DFT results

At the r2SCAN meta-GGA level, YZn<sub>11</sub>Al (space group Imm2) shows a volumetric mass density of 7.00 g/cc, a formation energy with respect to competing phases of -1 meV per atom, an E<sub>coh</sub> of 2.05 eV atom⁻¹ and a D(E<sub>F</sub>) of 0.22 per eV per atom. According to HSE06+D3, CdAlSbS (space group R3m) has a computed electronic band gap of 1.10 eV. At the r2SCAN meta-GGA level, CrMoO4 (space group Cmmm) shows an enthalpy of formation of -2.25 eV atom⁻¹. According to HSE06+D3, LuBiTe<sub>3</sub> (space group R3m) (temperature: 300) has a c-axis κ<sub>l</sub> at T = 300 K obtained by solving the BTE at the HSE06 level of 1.77 W/(m K).